compound & space group & system & functional & remark & result \\
\hline
monoclinic ZrO$_2$ & P2$_1$/c & C-Mg pair (C$_\text{O}$–Mg$_\text{Zr}$), charge -1, spin 1/2, on the O site with 3 Zr at a mean 2.09 Å, about C1 symmetry, nucleus: O with 4 Zr at 2.05 to 2.28 Å, 2.59 Å from the atom with the most spin & r2SCAN on HSE06 geometries & this charge is never the stable one; in a test radical the isotropic part was over 25% off the all-electron value & isotropic ¹⁷O hyperfine constant A$_{iso}$ -14.2 MHz; axial component of the ¹⁷O hyperfine tensor, (A∥ − A$_{iso}$)/2 -3.32 MHz \\
alpha-Al2O3 & R-3c & Ca on Al's site next to a vacancy of O, charge +2, spin 1/2, about C1 symmetry, nucleus: O with 4 Al at 1.87 to 2.01 Å, 2.52 Å from the atom with the most spin & PBEsol on HSE06 geometries & - & isotropic ¹⁷O hyperfine constant A$_{iso}$ -8.77 MHz; axial component of the ¹⁷O hyperfine tensor, (A∥ − A$_{iso}$)/2 -21.7 MHz; nuclear quadrupole coupling constant of ¹⁷O -1.03 MHz; integrated spin magnetization in the atom's Voronoi volume 0.134 electrons \\
bixbyite In$_2$O$_3$ & - & Mg-Mo pair (Mg$_\text{In}$–Mo$_\text{In}$), charge +1, spin 1/2, on the In site with 6 O at a mean 2.18 Å and the In site with 6 O at a mean 2.19 Å, about C1 symmetry, nucleus: O with 1 Mo at 1.97 Å and 3 In at 2.27 to 2.36 Å, 1.97 Å from the atom with the most spin & DD-PBE0 on HSE06 geometries & - & isotropic ¹⁷O hyperfine constant A$_{iso}$ -3.06 MHz; axial component of the ¹⁷O hyperfine tensor, (A∥ − A$_{iso}$)/2 -6.68 MHz; nuclear quadrupole coupling constant of ¹⁷O 2.30 MHz; integrated spin magnetization in the atom's Voronoi volume 0.043 electrons \\
tetragonal rutile SnO$_2$ & - & N-Zn pair (N$_\text{O}$–Zn$_\text{Sn}$), charge -2, spin 1/2, about C2v symmetry, nucleus: O with 3 Sn at 2.06 to 2.09 Å, 2.96 Å from the atom with the most spin, mean of 4 alike & PBEsol on HSE06 geometries & - & isotropic ¹⁷O hyperfine constant A$_{iso}$ -1.49 MHz; axial component of the ¹⁷O hyperfine tensor, (A∥ − A$_{iso}$)/2 -2.70 MHz; nuclear quadrupole coupling constant of ¹⁷O 6.35 MHz; integrated spin magnetization in the atom's Voronoi volume 0.015 electrons \\
monoclinic HfO$_2$ & - & Sc-vacancy pair (Sc$_\text{Hf}$–V$_\text{O}$), charge 0, spin 1/2, on the O site with 3 Hf at a mean 2.08 Å, about C1 symmetry, nucleus: O with 3 Hf at 2.05 to 2.11 Å, 2.11 Å from the atom with the most spin & r2SCAN on HSE06 geometries & in a test radical the isotropic part was over 25% off the all-electron value & isotropic ¹⁷O hyperfine constant A$_{iso}$ -8.14 MHz; axial component of the ¹⁷O hyperfine tensor, (A∥ − A$_{iso}$)/2 -3.37 MHz \\
HfZrO4 & Pc & W on Hf's site next to interstitial H, polar orthorhombic phase, Hf and Zr in alternate (001) planes, charge 0, spin 1/2, about C1 symmetry, nucleus: O with 1 W at 2.12 Å, 2 Zr at 2.16 to 2.30 Å and 1 Hf at 2.26 Å, 2.12 Å from the atom with the most spin & PBEsol on HSE06 geometries & - & isotropic ¹⁷O hyperfine constant A$_{iso}$ 2.03 MHz; axial component of the ¹⁷O hyperfine tensor, (A∥ − A$_{iso}$)/2 -4.14 MHz; integrated spin magnetization in the atom's Voronoi volume 0.039 electrons \\
A-type La$_2$O$_3$ & - & Fe on the La site (Fe$_\text{La}$), charge +3, spin 2, about C1 symmetry, nucleus: O with 1 Fe at 1.71 Å and 3 La at 2.47 to 2.50 Å, 1.71 Å from the atom with the most spin & DD-PBE0 on HSE06 geometries & this charge is never the stable one; a lower, rearranged state exists & isotropic ¹⁷O hyperfine constant A$_{iso}$ -5.57 MHz; axial component of the ¹⁷O hyperfine tensor, (A∥ − A$_{iso}$)/2 6.95 MHz; nuclear quadrupole coupling constant of ¹⁷O -8.97 MHz; integrated spin magnetization in the atom's Voronoi volume 0.019 electrons \\
α-quartz SiO$_2$ & P3$_2$21 & Ga-Ge pair (Ga$_\text{Si}$–Ge$_\text{Si}$), charge +1, spin 1, about C1 symmetry, nucleus: O with 1 Si at 1.70 Å and 1 Ga at 1.90 Å, 2.84 Å from the atom with the most spin & r2SCAN on HSE06 geometries & in a test radical the isotropic part was over 25% off the all-electron value & isotropic ¹⁷O hyperfine constant A$_{iso}$ -36.1 MHz; axial component of the ¹⁷O hyperfine tensor, (A∥ − A$_{iso}$)/2 -46.2 MHz \\
monoclinic Ga$_2$O$_3$ & - & Fe-Li pair (Fe$_\text{Ga}$–Li$_\text{i}$), charge +1, spin 5/2, on the Ga site with 6 O at a mean 2.00 Å, about C1 symmetry, nucleus: O with 2 Ga at 1.84 Å and 1 Fe at 1.95 Å, 1.95 Å from the atom with the most spin & DD-PBE0 on HSE06 geometries & - & isotropic ¹⁷O hyperfine constant A$_{iso}$ -15.8 MHz; axial component of the ¹⁷O hyperfine tensor, (A∥ − A$_{iso}$)/2 -1.90 MHz; nuclear quadrupole coupling constant of ¹⁷O 5.92 MHz; integrated spin magnetization in the atom's Voronoi volume 0.112 electrons \\
MgO & Fm-3m & F on O's site next to Ga on Mg's site, charge +1, spin 1/2, about C4v symmetry, nucleus: O with 6 Mg at 2.07 to 2.11 Å, 4.66 Å from the atom with the most spin, mean of 4 alike & DD-PBE0 on HSE06 geometries & this charge is never the stable one & isotropic ¹⁷O hyperfine constant A$_{iso}$ -3.47 MHz; axial component of the ¹⁷O hyperfine tensor, (A∥ − A$_{iso}$)/2 -0.34 MHz; nuclear quadrupole coupling constant of ¹⁷O 0.13 MHz; integrated spin magnetization in the atom's Voronoi volume 0.002 electrons \\
rutile GeO2 & P42/mnm & Ga on Ge's site next to Si on Ge's site, charge 0, spin 1/2, about Cs symmetry, nucleus: O with 1 Si at 1.83 Å and 2 Ge at 1.92 Å, 2.51 Å from the atom with the most spin, mean of 2 alike & DD-PBE0 on HSE06 geometries & - & isotropic ¹⁷O hyperfine constant A$_{iso}$ -9.71 MHz; axial component of the ¹⁷O hyperfine tensor, (A∥ − A$_{iso}$)/2 -10.5 MHz; nuclear quadrupole coupling constant of ¹⁷O 7.10 MHz; integrated spin magnetization in the atom's Voronoi volume 0.057 electrons \\